First-principles data

| crystal | symmetry | system | experiment | method | remark | result |
|---|---|---|---|---|---|---|
| Sr2PtLi | R3m | - | - | PET-MAD-S 1.6 (machine-learned potential) | without LO-TO splitting | top zone-centre optical mode 397 cm^-1 |
| C10H2F4O2S | P-1 | - | - | DFT (LDA) | - | calculated minimum direct band gap 2.721 eV |
| Ca3Sn2O7 | I4/mmm | - | - | DFT-r2SCAN | - | orientationally averaged effective hole mass (harmonic average) 1.224 mₑ |
| SrSc₂HfO₆ | P4/mmm | - | - | DFT-PBEsol | - | m_e* 0.61 mₑ |
| C₁₆Co₃CrNO₁₄ | P2₁/m | 6 GPa | - | DD-RSH-CAM | - | calculated energy band gap 4.57 eV |
| downeyite (SeO₂) | - | -3.6% [100] uniaxial strain | unstrained SeO2 (P42/mbc): refractive index = 1.76 (at 589 nm) | r²SCAN+D3(BJ) | - | strong-absorption edge at α = 10 × 10⁴ cm⁻¹ 4.374 eV; power reflection coefficient at 589 nm 13.44 %; 589 nm refractive index 2.158; imaginary part of the refractive index at 589 nm 0.000; 193 nm refractive index 1.970; imaginary part of the refractive index at 193 nm 1.250 |
| Al4B2N2As3P | P1 | at 10 GPa | - | DFT-HSE06 | - | longest B bond length in the first coordination shell 1.533 angstrom; relative volume change -6.570 % |
| Na₂PbI₄ | Imma | Imma ordered phase, 46% dissimilar pairs | - | DFT-HSE06 | - | average volume per atom 39.7 Å³/atom |
| K₄AuCuAsP | Cm | 2 GPa | - | DFT-HSE06 | - | calculated minimum direct band gap 1.804 eV; orientationally averaged effective hole mass (harmonic average) 1.759 mₑ |
| YRu₂GeC | Cmcm | - | - | AM05 | - | calculated energy band gap 0.00 eV |
| Ba₂Ca₂SbBiS | I4mm | - | - | DFT-r2SCAN | - | m_e* 0.24 mₑ |
| CsRbReO₄ | I4̄ | - | - | r²SCAN+rVV10 | - | average volume per atom 28.1 Å³/atom |
| La₂SnBr₂ | R3̄m | - | - | LDA+SOC | doubtful: it includes the strain energy of another functional's geometry | heat of formation -1.56 eV/atom |
| TeAsBr | P3m1 | - | - | r²SCAN+rVV10 | - | heat of formation -0.35 eV/atom |
| TiAl3-type VPt₃ | - | (001)-plane biaxial strain: -2.4% | - | PBEsol+DMFT | - | largest paramagnetic-state d-shell local moment at long times 0.579 Bohr magnetons; largest equal-time local magnetic moment of any d shell 1.943 Bohr magnetons; mass enhancement m*/m 1.377 |
| SnBr₄ | C2/c | 8 GPa | - | G0W0+BSE | - | n at 589 nm including e–h interaction 2.185 |